First-principles data

GaF3(01-12) at its fivefold site, ligand transfer F* + SiCl3(CH3) → Cl* + SiFCl2(CH3), which hands Cl to a top Ga atom (originally bonded to 5 F), 2.01 nm² cell by r2SCAN+rVV10 (remark: the ligand ends on another atom) -> Cl-Ga distance in the product between the atoms that were meant to bond 3.87 Å